Simulation summary

NbSe₆Sn₃Ta₂ (space group No. 189)
functional: N12
remark: doubtful
energy of mixing from TaSnSe2 and NbSnSe2 in the P-6m2 structure: -0.754 meV/atom